| compound | space group | case | theory | remark | result | expt. |
|---|---|---|---|---|---|---|
| WNbO₄ (tungsten niobium oxide) | #65 | (010)-oriented surface, t_film = 10.6 Å | GGA-PBE | doubtful: it includes the strain energy of another functional's geometry | surface energy 1.15 J/m² | - |
| NbVO₅ (niobium vanadium oxide) | #8 | - | GGA-PBE | - | volume 13.6 Å³ per atom | - |
| MoWS₂Te₂ | #8 | freestanding sheet, 3-layer | r2SCAN+D3(BJ) | - | ionization potential 5.07 eV | - |
| TaNbN (tantalum niobium nitride) | #129 | - | MACE-MPA-0 (machine-learned potential) | - | volume 13.2 Å³ per atom | - |
| Sc2Ti2O7 | C2/m | - | GGA-PBEsol | - | static permittivity 15.9 | - |
| CSi3 | P-4m2 | neutral C interstitial, 32-atom cell, Si-rich | GGA-PBEsol | - | defect formation energy 0.23 eV | - |
| Pd-Ni compound Pd₂Ni₃ | #71 | - | PET-OMat-S (machine-learned potential) | - | shear modulus (Hill average) 61.42 GPa; Young's modulus (Hill average) 165.5 GPa | - |
| GaSb (gallium antimonide) | - | thin film exposing the (101̄0) face, thickness of about 11 Å, with substitution of the outermost Sb by As | HSE06@PBE | - | ionization potential 5.03 eV | - |
| HfSeTe | #187 | Ta on the Hf site (Ta_Hf) (next to 6 Se), site fraction 1/8 | rev-vdW-DF2 | - | lattice constant a 3.714 Å; lattice constant c 13.49 Å; mean distance from the doped site to its 6 nearest neighbours 2.647 Å; change in volume per atom -1.678 % | - |
| stishovite (SiO₂) | #136 | (110)-oriented surface, t_film = 8.9 Å | MACE-MPA-0 (machine-learned potential) | - | surface energy 1.11 J/m² | SiO2 (phase not stated): mean surface energy = 0.287 J/m² (surface free energy in vacuo) |
| Zr2Sn2S5Se3 | Cm | Cl substituting for S (site 2 of 3), 1 in 10 | LAK | doubtful: it includes the strain energy of another functional's geometry | substitution energy -0.91 eV | - |
| Au-Cd-Hf-Sn compound Au₂CdHfSn₂ | #160 | (112̄0)-oriented surface, t_film = 9.2 Å | revPBE | - | work function 4.08 eV | - |